DFT results

When BaSrSb in P4/nmm, no. 129 is calculated with r2SCAN+rVV10, the mean Bader effective charge Q$_B$ of Ba is 1.16 e and the mean Bader effective charge Q$_B$ of Sb is -2.04 e.

When ScCoSi$_3$ in Cmmm, no. 65 is calculated with DFT (r2SCAN), the mean Bader effective charge Q$_B$ of Sc is 1.60 e, the mean Bader effective charge Q$_B$ of Co is -1.33 e and the mean Bader effective charge Q$_B$ of Si is -0.09 e.

We ran DFT (r2SCAN) on NdC6N9 in Cmcm, orthorhombic and found that its mean Bader effective charge Q$_B$ of Nd is 2.34 e, its mean Bader effective charge Q$_B$ of C is 1.79 e and its mean Bader effective charge Q$_B$ of N is -1.45 e.

When BaAg$_2$AsS$_4$ in I222, no. 23 is calculated with r2SCAN+rVV10, the mean Bader effective charge Q$_B$ of Ag is 0.38 e, the mean Bader effective charge Q$_B$ of Ba is 1.52 e, the mean Bader effective charge Q$_B$ of As is 0.96 e and the mean Bader effective charge Q$_B$ of S is -0.81 e.

When ScGeSe in P4/nmm, no. 129 is calculated with DFT (r2SCAN), the mean Bader effective charge Q$_B$ of Sc is 1.69 e, the mean Bader effective charge Q$_B$ of Ge is -0.50 e and the mean Bader effective charge Q$_B$ of Se is -1.20 e.

We ran r2SCAN+rVV10 on C$_{16}$H$_{13}$IN$_2$S in P$\bar{1}$, no. 2 and found that its mean Bader effective charge Q$_B$ of C is 0.13 e, its mean Bader effective charge Q$_B$ of H is 0.10 e, its mean Bader effective charge Q$_B$ of N is -1.36 e, its mean Bader effective charge Q$_B$ of S is 0.21 e and its mean Bader effective charge Q$_B$ of I is -0.73 e.

When C6H16N6O6 in P21/c is calculated with r2SCAN+rVV10, the mean Bader effective charge Q$_B$ of C is 1.19 e, the mean Bader effective charge Q$_B$ of H is 0.53 e, the mean Bader effective charge Q$_B$ of O is -1.27 e and the mean Bader effective charge Q$_B$ of N is -1.34 e.

When InGa$_2$Sb$_3$ in Cc, no. 9 is calculated with r2SCAN+rVV10, the mean Bader effective charge Q$_B$ of In is 0.50 e, the mean Bader effective charge Q$_B$ of Ga is 0.38 e and the mean Bader effective charge Q$_B$ of Sb is -0.42 e.

We ran DFT (r2SCAN) on ScNi$_2$IrB in P4/mmm, no. 123 and found that its mean Bader effective charge Q$_B$ of Sc is 1.69 e, its mean Bader effective charge Q$_B$ of Ni is -0.17 e, its mean Bader effective charge Q$_B$ of Ir is -1.10 e and its mean Bader effective charge Q$_B$ of B is -0.25 e.

When Rb5OIBr2 in Immm, orthorhombic is calculated with r2SCAN+rVV10, the mean Bader effective charge Q$_B$ of Rb is 0.80 e, the mean Bader effective charge Q$_B$ of O is -1.51 e, the mean Bader effective charge Q$_B$ of I is -0.83 e and the mean Bader effective charge Q$_B$ of Br is -0.84 e.

We ran r2SCAN+rVV10 on ordered Rb0.5K1.5AgSb in Pm, #6 and found that its mean Bader effective charge Q$_B$ of Rb is 0.71 e, its mean Bader effective charge Q$_B$ of K is 0.75 e, its mean Bader effective charge Q$_B$ of Ag is -0.34 e and its mean Bader effective charge Q$_B$ of Sb is -1.14 e.

We ran DFT (r2SCAN) on CaLaPt in P4/mmm and found that its mean Bader effective charge Q$_B$ of Ca is 1.11 e, its mean Bader effective charge Q$_B$ of La is 1.21 e and its mean Bader effective charge Q$_B$ of Pt is -2.32 e.

When Rb(N$_2$)(N$_3$) in Pmmn, no. 59 is calculated with r2SCAN+rVV10, the mean Bader effective charge Q$_B$ of Rb is 0.89 e and the mean Bader effective charge Q$_B$ of N is -0.18 e.

We ran r2SCAN+rVV10 on C$_6$H$_6$Br$_2$O$_3$ in C2/c, no. 15 and found that its mean Bader effective charge Q$_B$ of C is 0.19 e, its mean Bader effective charge Q$_B$ of H is 0.46 e, its mean Bader effective charge Q$_B$ of O is -1.24 e and its mean Bader effective charge Q$_B$ of Br is -0.06 e.

When BaCu$_2$Sb$_2$ in P4/nmm, no. 129 is calculated with DFT (r2SCAN), the mean Bader effective charge Q$_B$ of Ba is 1.27 e, the mean Bader effective charge Q$_B$ of Cu is -0.09 e and the mean Bader effective charge Q$_B$ of Sb is -0.55 e.

When Mg$_2$CoH$_4$ in Cmcm, no. 63 is calculated with DFT (r2SCAN), the mean Bader effective charge Q$_B$ of Mg is 1.65 e, the mean Bader effective charge Q$_B$ of Co is -0.60 e and the mean Bader effective charge Q$_B$ of H is -0.67 e.

We ran DFT (r2SCAN) on BaPr$_2$ZnO$_5$ in I4/mcm, no. 140 and found that its mean Bader effective charge Q$_B$ of Ba is 1.55 e, its mean Bader effective charge Q$_B$ of Pr is 2.14 e, its mean Bader effective charge Q$_B$ of Zn is 1.20 e and its mean Bader effective charge Q$_B$ of O is -1.41 e.

We ran r2SCAN+U on V$_4$O$_7$F$_5$ in C2, no. 5 and found that its mean Bader effective charge Q$_B$ of V is 2.40 e, its mean Bader effective charge Q$_B$ of O is -0.88 e and its mean Bader effective charge Q$_B$ of F is -0.69 e.

When BaCrF4 in I4/mcm is calculated with r2SCAN+U, the mean Bader effective charge Q$_B$ of Ba is 1.74 e, the mean Bader effective charge Q$_B$ of Cr is 1.55 e and the mean Bader effective charge Q$_B$ of F is -0.82 e.

When FeCoZnGe in I-4m2 is calculated with DFT (r2SCAN), the mean Bader effective charge Q$_B$ of Fe is 0.17 e, the mean Bader effective charge Q$_B$ of Co is -0.19 e, the mean Bader effective charge Q$_B$ of Zn is 0.23 e and the mean Bader effective charge Q$_B$ of Ge is -0.20 e.

We ran r2SCAN+rVV10 on C$_3$H$_6$NO$_5$PZn in P2$_1$/c, no. 14 and found that its mean Bader effective charge Q$_B$ of N is -1.15 e, its mean Bader effective charge Q$_B$ of H is 0.29 e, its mean Bader effective charge Q$_B$ of Zn is 1.41 e, its mean Bader effective charge Q$_B$ of C is 0.47 e, its mean Bader effective charge Q$_B$ of P is 3.70 e and its mean Bader effective charge Q$_B$ of O is -1.42 e.

When Hf$_3$O$_3$N$_2$ in Cm, no. 8 is calculated with DFT (r2SCAN), the mean Bader effective charge Q$_B$ of Hf is 2.59 e, the mean Bader effective charge Q$_B$ of O is -1.39 e and the mean Bader effective charge Q$_B$ of N is -1.80 e.

We ran r2SCAN+rVV10 on Sr$_3$Cu$_2$Cd$_2$Sb$_4$ in P$\bar{3}$m1, no. 164 and found that its mean Bader effective charge Q$_B$ of Sr is 1.42 e, its mean Bader effective charge Q$_B$ of Cu is -0.23 e, its mean Bader effective charge Q$_B$ of Cd is 0.34 e and its mean Bader effective charge Q$_B$ of Sb is -1.12 e.

We ran r2SCAN+U+rVV10 on Fr$_2$MnCl$_6$ in Fm$\bar{3}$m, no. 225 and found that its mean Bader effective charge Q$_B$ of Fr is 0.89 e, its mean Bader effective charge Q$_B$ of Mn is 1.67 e and its mean Bader effective charge Q$_B$ of Cl is -0.57 e.